compound & space group & case & functional & remark & result \\
\hline
Pb$_{3}$As$_{2}$ & R-3m & no spin & r2SCAN+rVV10 & - & atomic volume 29 Å^3/atom \\
Hf$_{3}$Co$_{2}$Si$_{3}$ & Cmcm & no spin & DFT (r2SCAN) & - & atomic volume 15 Å^3/atom \\
Sr$_{2}$MnZrO$_{6}$ & I4/m & - & r2SCAN+U & - & density ρ 5.60 g cm⁻³; energy above the convex hull of competing phases -6 meV per atom \\
Ca$_{3}$Ni$_{2}$O$_{7}$ & Cmc2$_{1}$ & - & DFT (r2SCAN) & - & bulk elastic modulus 155 GPa \\
CuZn$_{3}$InS$_{5}$ & P1 & - & DFT (r2SCAN) & - & enthalpy of formation -0.8 eV/atom \\
Ba$_{4}$Ta$_{2}$O$_{9}$ (0001) & P6$_{3}$/m & - & DFT (r2SCAN) & may be polar & E$_{surf}$ 1.3 J m⁻² \\
SnB$_{4}$O$_{7}$ (010) & Pmn2$_{1}$ & - & DFT (r2SCAN) & - & ionization potential (IP) 5.2 eV \\
MnAlB & C2/m & - & DFT (r2SCAN) & - & bulk elastic modulus 146 GPa \\
ErFeIr & Imma & - & DFT (r2SCAN) & - & bulk elastic modulus 158 GPa \\
Ba2Ca2Sb2O & I4/mmm & - & the RPA on formation and cohesion (on r2SCAN's orbitals) & - & atomisation energy per atom within the random phase approximation (RPA) 3.95 eV/atom; RPA formation energy -1.86 eV/atom \\
FeCu3Al6 & P3m1 & - & DFT (r2SCAN) & - & maximum local magnetic moment 1.17 μB; magnetization 0.00 T; magnitude of the spin polarisation P at the Fermi energy 0.00 %; FM stabilisation energy against the most favourable competing order -22 meV per magnetic atom \\
GdThBi2 & R-3m & - & DFT (r2SCAN) & - & density ρ 10.06 g cm⁻³; energy above the convex hull of competing phases 0 meV per atom; cohesive energy per atom 4.56 eV/atom; electronic DOS g(E$_{F}$) 0.51 per eV per atom \\
YSb$_{3}$Se$_{6}$ & P2$_{1}$/m & - & r2SCAN+rVV10 & - & atomic volume 27 Å^3/atom \\
Ag$_{2}$MnSiSe$_{4}$ & Pc & - & hybrid DFT (HSE06) & - & calculated band gap E$_{g}$ 2.2 eV \\
Ni$_{8}$Ir & I4/mmm & - & DFT (r2SCAN) & - & atomic volume 11 Å^3/atom \\
HgBiAs (100) & C2/m & - & r2SCAN+rVV10 & - & E$_{surf}$ 0.5 J m⁻² \\